DFT results

PBEsol gives tetragonal In₃GaTe₄ (I422, #97) (uniaxially strained by -2.4% along [001]) a length of lattice vector a of 8.251 Å, a length of lattice vector c of 6.853 Å, a density ρ of 6.582 g cm⁻³, an average distance from each atom to its closest neighbor of 2.973 Å, a shortest bond length from Ga to its first coordination sphere of 3.426 Å and a distance from Ga to its farthest first-shell neighbor of 3.450 Å.